Computed values

SiC in P-6m2, (11-20) surface, 10.8 Å film by PBEsol (remark: doubtful: it includes the strain energy of another functional's geometry) → surface energy per unit area 1.96 J/m2; vs lab value: SiC (phase not stated): mean surface energy 2.8 J/m² (ceramic)
orthorhombic platinum monosilicide (010) surface, 9.0-Å-thick slab by PBE (remark: doubtful: it includes the strain energy of another functional's geometry) → surface energy per unit area 1.43 J/m2
anatase (titanium(IV) oxide), (110) slab, 9.3-Å-thick slab by r²SCAN+rVV10 → surface energy per unit area 1.60 J/m2; vs lab value: TiO2 (anatase, I41/amd): mean surface energy 0.74 J/m² (anhydrous surface)
SiC3 in R3m, (11-20) surface, 4.2 Å film by PBE+rVV10L (remark: doubtful: it includes the strain energy of another functional's geometry) → surface energy per unit area 1.95 J/m2